Computed values

We ran PBEsol on La2IrSn4 in Amm2 (+1% biaxial strain in the (010) plane) and found that its cell parameter a is 4.605 Å, its unit-cell edge length b is 4.548 Å, its lattice constant c is 17.60 Å, its ρ<sub>calc</sub> is 8.512 g cm⁻³, its average nearest-neighbor distance ⟨d<sub>NN</sub>⟩ is 2.865 Å and its shortest Sn nearest-neighbour distance is 2.567 Å.

When Sc<sub>3</sub>LaO<sub>6</sub> in R3 is calculated with MACE-MPA-0 (machine-learned potential), the C<sub>44</sub> is 63.10 GPa, the ν<sub>H</sub> is 0.293, the longitudinal acoustic velocity (polycrystalline average) is 6.873 km/s, the transverse acoustic velocity v<sub>T</sub> in polycrystalline form is 3.721 km/s and the Debye temperature derived from elastic moduli is 525.8 K.

We ran PBEsol on rhombohedral BiFeO<sub>3</sub> in R3c (5 GPa) and found that its net magnetization is 0.00 μB per atom. In the lab, BiFeO3 (perovskite) shows a saturation moment per atom of 0.01 μB (in a saturating field, 5 K, weak ferromagnetism of canted antiferromagnet, epitaxial film, SQUID magnetometry).

We ran LDA on CeCu2Ge2 in I4/mmm, tetragonal ((001) biaxial strain, ε = +2.25%) and found that its largest local magnetic moment (spin contribution) is 0.555 Bohr magnetons. When unstrained CeCu2Ge2 (I4/mmm) is measured, the ordered moment is 0.74 μB (for Ce, incommensurate magnetic structure, neutron diffraction).